First-principles data

Crystal	Symmetry	Case	Theory	Calculated bandgap energy [eV]	lab value
LaScBiAlO6	R3	+5.4% shear, axes [11-20] and [1-100]	GW (G0W0@PBE)	3.54	-
LaFeSi	P4/nmm	uniaxial strain ∥ [110]: +0.5%	GGA-PBEsol	0.00	-
orthorhombic lanthanum dititanate	Cmc21	+1.2% shear, axes [010] and [100]	r2SCAN+SOC	3.27	unstrained La2Ti2O7 (P21): optical gap = 4.0 eV
Au2HgSiTe4	I-42m	-	GGA-PBE	0.00	-